Sr2MgHgSn2 (P3m1) by r2SCAN+rVV10 → mass density 6.09 g/cc, energy above the lowest-energy combination of other phases 28 meV/atom, cohesive energy (E_coh) 2.88 eV per atom, DOS(EF) 0.09 per eV per atom
HfV₂O₅ (C2/c) by r2SCAN+U → mass density 6.60 g/cc, energy above the lowest-energy combination of other phases 65 meV/atom